Calculated properties

At the r2SCAN meta-GGA level, K2TeSe2 (Imm2) shows a cell volume per atom of 32 A^3/atom.
According to r2SCAN+rVV10, K3Be2F7 (C2) has a calculated energy band gap of 7.9 eV.
According to r2SCAN meta-GGA, marcasite-type OsSb2 has a coherence fraction κ_C/(κ_P + κ_C) at 300 K from r2SCAN BTE calculations of 0.0 %, a lattice thermal conductivity anisotropy κ_max/κ_min at 300 K (r2SCAN) of 1.1, a minimum over directions of the r2SCAN lattice thermal conductivity (LTC) at 300 K of 24.55 W/(m·K), a mean fractional phonon linewidth ⟨Γ/ω⟩ at T = 300 K from r²SCAN of 0.3 %, a LTC in the direction of easiest heat flow at 300 K from the phonon Boltzmann equation at the r2SCAN level of 26.90 W/(m·K) and a phonon mean free path at which the normalized cumulative κ_L reaches 0.5 (BTE with r2SCAN, T = 300 K) of 62.7 nm.
At the rev-vdW-DF2 level, AuTe2Cl (Cmcm) shows a calculated density of 7.41 g/cm³, a decomposition energy (negative if stable) of 40 meV per atom and a N(E_F) of 0.04 per eV per atom.
According to a calculation of effective masses (r2SCAN on HSE06+D3's structure, without spin-orbit coupling), Cd5Zr2S4Cl10 (P-3m1) has an energy separation to the next band at the valence band maximum of 0.56 eV, a smallest vertical gap to the next band up among states near the conduction band edge of 0.03 eV, a smallest separation ΔE_min to the next band for near-edge hole states of 0.09 eV, an absolute CBM offset between spin channels of 0.00 eV and an absolute VBM offset between spin channels of 0.00 eV.
According to r2SCAN+rVV10, BiSe (I4/mmm) has a formation energy per atom of -0.3 eV/atom. Experimentally, BiSe (P-3m1) has a formation enthalpy of -44 kJ/mol (298.15 K, solution calorimetry).
At the DFT (PBEsol) level, KBe2P2 (I4/mmm) shows an intrinsic (phonon-limited) resistivity along the easy transport direction at 300 K of 21.46 μΩ-cm, a ratio of the resistivity along the least conductive direction to that along the most conductive of 311.30, a phonon-limited electrical resistivity at 77 K from the Ziman formula of 5.14 μΩ-cm, a temperature coefficient of the phonon-limited resistivity at 300 K of 0.39 % per K, a Drude scattering time τ at 300 K of 7.1 fs and a DFT-PBEsol intraband plasma frequency of 4.62 eV.
According to r2SCAN meta-GGA, Cs2NaAuS2 (C2/m) has a calculated density of 4.49 g/cm³, a decomposition energy (negative if stable) of 88 meV per atom and a cohesive energy of the solid of 2.99 eV/atom.